Computed values

At the ωB97X-D3(BJ) level, the post-reaction complex of the ligand exchange RhCl(CO)2 + SiH2Cl2 → RhH(CO)2 + SiHCl3 in the gas phase (S = 0) shows a rhodium–chlorine distance for the bond that the reaction cleaves of 3.73 angstrom, a Rh-Cl Mayer bond order (bond broken by the reaction) of 0.02, a silicon–hydrogen distance for the bond that the reaction cleaves of 3.69 angstrom, a Si-H Mayer bond order (bond broken by the reaction) of 0.00, a rhodium–hydrogen distance for the bond that the reaction forms of 1.62 angstrom and a Mayer bond order of the Rh–H bond formed in the reaction of 0.87.

According to rev-vdW-DF2, surface-bound Cl atom on Si-terminated Mo5Si3(110) has a vibrational zero-point energy change accompanying adsorption of 0.03 eV, a total net Bader charge summed over the adsorbate atoms of -0.55 e, a ΔΦ_ads at an area of 1.01 nm² per adsorbate of 0.06 eV and a highest unscaled harmonic adsorbate frequency ω_max of 268 1/cm.

According to harmonic transition-state theory on r2SCAN+rVV10//rev-vdW-DF2, the reaction Rh(hfac)(CO)* → Rh(hfac)* + CO* on Rh(211) (hfac: hexafluoroacetylacetonate) (remark: the same calculation in rev-vdW-DF2 missed its lab check on barriers; the slab's lower magnetic state isn't used) has a log10 of the rate constant of the forward reaction in s⁻¹ at 200 °C of 11.4, a log10 of the rate constant of the forward reaction in s⁻¹ at 300 °C of 11.6, a log10 of the rate constant of the forward reaction in s⁻¹ at 400 °C of 11.8 and a log10 of the reverse reaction rate per site in s⁻¹ at unit coverages and 300 °C of 10.6.

According to HSE06-D3//r2SCAN+rVV10, atomic O adsorbed on α-quartz SiO2(0001) with 9.7 geminal silanols per nm² (coverage 0.70 per nm², reacted: O2H (with OH from the surface, on Si)) (remark: the same calculation in r2SCAN+rVV10 missed its lab check; other products may be lower) has a reaction energy for chemisorption from the gas, with reaction at the surface (negative = exothermic) of -1.41 eV.

According to RPBE//rev-vdW-DF2, the reaction Ru(C6H6)* + O* → Ru(cyclo[CCHCHCHCHCH])* + OH* on Ru(10-15) (remark: this method puts whole depositions too far uphill) has a reaction energy with each species adsorbed separately of 0.60 eV.

At the scalar-relativistic ωB97M-V level, a two-atom system of uncharged Mo and Ru in free space (lowest-lying state found, unrestricted orbitals) (remark: unlike r2SCAN's) shows a N_α − N_β at R = 0.45 Å of 2, a N_α − N_β at R = 0.5 Å of 2 and a N_α − N_β at R = 1.1 Å of 2.

At the r2SCAN with half a core hole level, an O atom (neighbours Ga at 1.91 Å (which has 5 O), Zn at 1.98 Å (4 O), Zn at 2.06 Å (5 O), In at 2.08 Å (6 O); 3.38 Å from the defect) at an O vacancy (charge 0; the missing O was bonded to 2 In and 1 Zn; nearest metals In at 1.7 Å, Zn at 1.8 Å, In at 1.9 Å, In at 3.3 Å and Zn at 3.3 Å) in amorphous In-Ga-Zn oxide (In:Ga:Zn = 3:1:1) (1 eV broadening, energy scale calibrated to ZnO's measured peak) (remark: such values missed their lab check; a learned potential made the glass; it may ionize in a larger cell; includes a lasting rearrangement of the glass) shows an O K-edge onset energy (σ = 0.25 Mb) of 532.36 eV, a center of mass of the O K-edge XAS spectrum between 528 and 548 eV of 538.99 eV, an energy of the 1st of 2 peaks in the oxygen K-edge X-ray absorption spectrum of 535.7 eV and an energy of the 2nd of 2 maxima in the oxygen K-edge X-ray absorption spectrum of 537.2 eV.

At the r2SCAN+rVV10 level, one CH4 molecule in hydrogenated amorphous carbon (a-C:H) with 36% H (modelled as C96H54) (at one cell's lowest site, centred 2.63 Å from the nearest atom of the undisturbed glass, closest contact H to H 2.10 Å, at rest) (remark: the glass is a bond-switching model) shows a Bader charge q_mol of the molecule of -0.01 e, a max. bond length (molecule) of 1.094 angstrom, a largest atomic displacement u_max (glass atoms only) of 0.07 angstrom and an E_strain (glass) of 0.01 eV.

According to PBEsol (partly with r2SCAN force constants) + T-matrix and Boltzmann transport, a substitutional Ir impurity at the C site in 4H-carborundum (space group P6_3mc) (1×10²⁰ cm⁻³ defects of charge +1 on quasi-cubic C sites of the 4H lattice, ignoring scattering by free carriers) (remark: the same calculation in r2SCAN missed its lab check on dopants that give free carriers; the defect's scattering is probably a little low; from a small supercell, whose images affect the defect strongly) has a mean phonon-defect scattering rate τ⁻¹ at 2 THz from the force-constant perturbation V_K alone of 0.16 ns⁻¹, a mean phonon-defect scattering rate τ⁻¹ at 3 THz from the force-constant perturbation V_K alone of 1.1 ns⁻¹, a mean phonon-defect scattering rate τ⁻¹ at 4 THz from the force-constant perturbation V_K alone of 97 ns⁻¹, a mean phonon-defect scattering rate τ⁻¹ at 6 THz from the force-constant perturbation V_K alone of 170 ns⁻¹, a mean phonon-defect scattering rate τ⁻¹ at 8 THz from the force-constant perturbation V_K alone of 110 ns⁻¹ and a mean phonon-defect scattering rate τ⁻¹ at 12 THz from the force-constant perturbation V_K alone of 92 ns⁻¹.

At the r2SCAN molecular dynamics level, one impact of a neutral 5 eV Ar atom on (0001) plane of graphite (θ_i = 60° from the normal, impact parameters b_1 = 1.38 Å and b_2 = 1.31 Å (both top-layer C), T_s = 0 K) (remark: not checked against measurements; one trajectory, not a mean) shows a number of ruptured substrate bonds in the final configuration of 0.00.

According to detailed balance with unit sticking on rev-vdW-DF2, Al(CH3CH(CH2)CH3)2(N(CH3)2) adsorbed on Al/Sc-terminated Al3Sc(111) (remark: this method missed its lab check on binding energies) has a log10 of the desorption rate constant in s⁻¹ at 200 °C of -1.1, a log10 of the desorption rate constant in s⁻¹ at 300 °C of 2.5 and a log10 of the desorption rate constant in s⁻¹ at 400 °C of 5.1.

At the transition-state theory on HSE06-D3(BJ)//r2SCAN+rVV10 level, the reaction NH3(g) → NH2* + H* (dissociative adsorption; NH2 goes to the Al rest atom and H to the Al adatom) at an adatom and the nearest rest atom (bare Al and bare Al) on Al-adatom (2 × 2) structure of the clean AlN(0001) surface (simulation cell of area 1.00 nm²) (remark: r2SCAN+rVV10 missed its lab check on barriers) shows a log10 surface reaction rate constant (s⁻¹, from the adsorbed state, 1100 °C) of 9.6, a log10 surface reaction rate constant (s⁻¹, from the adsorbed state, 1350 °C) of 10.1 and a log10 surface reaction rate constant (s⁻¹, from the adsorbed state, 1600 °C) of 10.5.

At the scalar-relativistic r2SCAN level, a two-atom system of uncharged Ga and Pb in free space (lowest-energy electronic state found) shows an ε_HOMO(R = 0.35 Å) of -3.26 eV, an ε_HOMO(R = 0.4 Å) of -4.25 eV, an ε_HOMO(R = 0.45 Å) of -2.89 eV, an ε_HOMO(R = 0.5 Å) of -1.61 eV, an ε_HOMO(R = 0.6 Å) of -2.20 eV and an ε_HOMO(R = 0.7 Å) of -2.01 eV.

At the HSE06 on r2SCAN geometries level, InAs (F-43m) with Te on 3.12% of the As sites (5.6×10²⁰ cm⁻³) (periodic array of neutral dopants, at the undoped r2SCAN+rVV10 lattice, no spin-orbit coupling) (remark: this method missed its lab check) shows a theoretical electron-induced band gap change in the pristine host (jellium model, equal carrier density) of -0.036 eV.

According to r2SCAN with HSE06 band edges, a substitutional Mg impurity at the Sc site in ordered Sc0.125Al0.875N (space group Cm) (atomically ordered alloy, growth limit most favourable to defect formation, magnesium and scandium chemical potentials of -0.85 and -3.33 eV, respectively, measured from the elements) (remark: the host itself is unstable; the chemical potentials are unsure; not checked against measurements) has a defect formation energy of the -1 charge state for E_F at the valence band edge of 2.09 eV and a defect formation enthalpy with the Fermi energy at midgap of -0.58 eV.

At the r2SCAN+rVV10//rev-vdW-DF2 level, IrHF5 adsorbed on Ir(111) (remark: the same calculation in rev-vdW-DF2 missed its lab check; some starts fell apart, so it may be short-lived) shows a formation energy referenced to solid Ir and gas-phase HF and H2 of 2.18 eV.

According to r2SCAN, Bi-doped 3C-SiC (F-43m, 7.6×10²⁰ cm⁻³, 1.56% of Si sites substituted) (neutral dopants in a periodic supercell, undoped r2SCAN lattice parameters, without SOC) (remark: the same calculation in HSE06 missed its lab check) has an E_F relative to the VB edge of 2.142 eV, an electron optical effective mass of 0.348 m_e and an unscreened plasma frequency of 1.73 eV.

At the PBE0-D3(BJ) level, gaseous AlEt3(thf) (thf: tetrahydrofuran) shows an Al-L bond length (L bound through C) of 1.989 angstrom, an Al-L bond length (L bound through O) of 1.980 angstrom, an IAO charge on the central Al of 1.05 e and a Bader partial charge on the Al centre of 2.35 e.

At the TASK on r2SCAN+rVV10 geometries level, a shorted capacitor of polar (Pca21) Hf0.5Zr0.5O2 (001) between Mo(110) electrodes (10 cation planes thick, ordered alloy, bcc Mo strained to fit the film, abrupt single-domain model, polarization counted from cubic fluorite) (remark: the same calculation in r2SCAN+rVV10 missed its lab check; includes any change in the interface's bonding) shows an n-type Schottky barrier for P away from the electrode relative to P toward it of 0.20 eV.

According to r2SCAN + transition-state theory with r2SCAN vibrations, the Si surface vacancy on CrB-structured ScSi(001) with mixed Sc–Si termination (non-reconstructed surface) (remark: this method missed its lab check on pure metals' adatoms; may include the magnetism of the slab's underside; uses lower magnetic states in which it wasn't relaxed) has a log10 D_defect (cm²/s) at 300 °C, ⊥ [100] of -19.9, a log10 of the surface mass-transport diffusivity δD (cm³/s) at 100 °C across [100], stoichiometric crystal of -48.8, a log10 of the surface mass-transport diffusivity δD (cm³/s) at 300 °C across [100], stoichiometric crystal of -35.0 and a log10 of the surface mass-transport diffusivity δD (cm³/s) at 400 °C across [100], stoichiometric crystal of -31.2.

According to scalar-relativistic MP2, a two-atom system of uncharged B and Sb in free space (lowest-energy state found, with respect to the isolated atoms) (remark: not checked against measurements) has a pair potential V(r) at r = 0.9 Å of 73.50 eV, a pair potential V(r) at r = 1 Å of 47.27 eV, a pair potential V(r) at r = 1.1 Å of 30.46 eV, a pair potential V(r) at r = 1.2 Å of 19.20 eV, a pair potential V(r) at r = 1.3 Å of 11.49 eV and a pair potential V(r) at r = 1.4 Å of 6.218 eV.

At the HSE06 on r2SCAN geometries level, an O atom (neighbours Ga at 1.90 Å (which has 5 O), Zn at 2.03 Å (5 O), In at 2.11 Å (3 O), Ga at 2.30 Å (5 O); 4.08 Å from the defect) at an O vacancy holding one H (charge 0; as H on metal; the missing O was bonded to 2 In, 1 Ga and 1 Zn; nearest metals Zn at 1.6 Å, In at 2.1 Å, In at 2.7 Å, Ga at 3.2 Å and Zn at 3.5 Å) in low-density amorphous structure of InGaZnO4 at 5.53 grams per cubic centimetre (remark: a learned potential made the glass; this form is never the stable one in HSE06) shows a s-channel spin population in the atom's projector augmented-wave sphere of 0.003 electrons and a spin-up minus spin-down p occupancy of the atom's PAW sphere of 0.056 electrons.

At the r2SCAN level, the mixed threading dislocation in InN (indium mononitride) (space group P6_3mc) (Burgers vector 1/3⟨11-23⟩, line along [0001], glide plane (1-100), core structure: 5/7 ring, dipole array with cores 21 Å apart) (remark: not checked against measurements; the cell has little or no gap, so it may not be converged) shows a most acute bond angle at the dislocation core of 83 ° and a max. bond angle in the core region of 141 °.

At the transition-state theory on r2SCAN+rVV10 level, the reaction N-H* + MoCp2H2 → N-MoH(C5H5)2* + H2 (MoCp2H2 = bis(cyclopentadienyl)dihydridomolybdenum) at a full inhibitor layer of acetylacetone (enol) (bound by Hacac + NH2* → C5H7O2* + NH3; 3.4 per nm²) on a-Si3N4 with 4.3 NH2/nm² and 4.3 NH/nm² (surface cell area 1.16 nm², p = 10 Pa) (remark: not checked against measurements; from a constrained structure, not a true saddle; its edge-sharing tetrahedra may be unusually reactive; its electronic state is in doubt; one patch of a glass that a learned potential made; the final products' energy is unknown; the slab has a lower form; with estimated vibrations) shows a log10 of net reaction events per site per second at 150 °C, disregarding competing reactions of -70.7, a log10 of net reaction events per site per second at 250 °C, disregarding competing reactions of -57.5 and a log10 of net reaction events per site per second at 350 °C, disregarding competing reactions of -48.5.